Calculated properties

compound  space group  functional  remark  magnetic moment [μB/atom]
SrMg3Rh2 intermetallic  #191  r²SCAN  -  0.0
titanium cobalt germanide (TiCoGe)  #129  r²SCAN  -  0.3
SrBiCuO2S  #129  optB86b-vdW  -  0.0
lanthanum lutetium iodide (LaLuI6)  #146  HSE06  -  0.0
CaLaAgHgO4  #13  r²SCAN  -  0.0
MgRh2Ga intermetallic  #225  r²SCAN  -  0.0
cesium lead oxide (CsPb3O6)  #63  r²SCAN  -  0.0
calcium lanthanum ruthenium oxide (Ca2LaRu2O7)  #36  r2SCAN+rVV10  the magnetic order is undecided  0.0
WO3  Pbcn  HSEsol  -  0.0
Cs6Pd3C4  R-3  r²SCAN  -  0.0
Cu2Ti5O11  P-1  r2SCANh  -  0.0
beryllium thorium nitride (Be4ThN4)  #141  r²SCAN  -  0.0
HgMn4In2Te4O24  #2  r2SCAN+U  -  0.0
Be2Al5Si2As9  C222  HSE06  -  0.0
GeSbTe2I  #166  r2SCAN+rVV10  -  0.0
SrAs2O6  P-31m  r²SCAN  -  0.0